Within r²SCAN+rVV10, an antipolar Pbca HfO₂ (011) slab in vacuum (3 cation layers) (indexed on a 10.0 × 5.2 × 5.0 Å cell, bare) (remark: not checked against measurements; the film left that phase as it relaxed, and what it became depends on the search) is found to have a surface excess stress per side of the slab, parallel to the 7.25 Å cell axis (negative if compressive) of 0.49 N/m, an excess stress per surface transverse to the 7.25 Å cell edge (positive values tensile) of 1.82 N/m and an excess shear stress per face along the 7.25 Å cell edge (absolute value) of 0.02 N/m.